Calculated properties

## Ga₂Ti (space group No. 141)
vdW-DF-cx results
remark: doubtful: it includes the strain energy of another functional's geometry
enthalpy of formation: -0.47 eV/atom

## Cu₂MgSiSSe₃ (space group No. 8)
r2SCAN results
enthalpy of formation: -0.69 eV/atom

## Ru₃V (space group No. 194)
PET-OMat-S (machine-learned potential) results
enthalpy of formation: -0.09 eV/atom

## CrGaInScO₆ (space group No. 146)
AM05 results
enthalpy of formation: -2.28 eV/atom

## Pt₄Co₂Cu₂Fe (space group No. 8)
r2SCAN results
enthalpy of formation: -0.16 eV/atom

## Au₂As₂SeS (space group No. 7)
r2SCAN+D3(BJ) results
enthalpy of formation: -0.12 eV/atom

## SrFeO2Cl (space group C2/m)
LDA results
remark: not the ground state; doubtful: it includes the strain energy of another functional's geometry
enthalpy of formation: -2.27 eV/atom

## Al₃InP₂As₂ (space group No. 160)
r2SCAN+SOC results
remark: doubtful: it includes the strain energy of another functional's geometry
enthalpy of formation: -0.59 eV/atom

## Al₇P₄Sb₃ (space group No. 146)
PBEsol results
enthalpy of formation: -0.34 eV/atom

## Ba₄Te₃Se (space group No. 229)
PBEsol results
enthalpy of formation: -1.71 eV/atom

## Bi₆Se₂S₄Te₃ (space group No. 8)
MACE-MPA-0+D3(BJ) (machine-learned potential) results
enthalpy of formation: -0.40 eV/atom

## Bi₂MgTe₄ (space group No. 166), sheet, layer number N = 1
PET-OMat-S+D3(BJ) (machine-learned potential) results
enthalpy of formation: -0.34 eV/atom

## K5Li3O4 (space group P-43m)
LAK results
remark: doubtful: it includes the strain energy of another functional's geometry
enthalpy of formation: -1.20 eV/atom

## CuLiAu₆La₈ (space group No. 42)
BEEF-vdW results
remark: doubtful: it includes the strain energy of another functional's geometry
enthalpy of formation: -0.61 eV/atom

## TlInB2O6 (space group R-3)
PBEsol results
enthalpy of formation: -1.85 eV/atom

## Ni₂Y₃Si₂ (space group No. 71)
LDA results
remark: doubtful: it includes the strain energy of another functional's geometry
enthalpy of formation: -0.70 eV/atom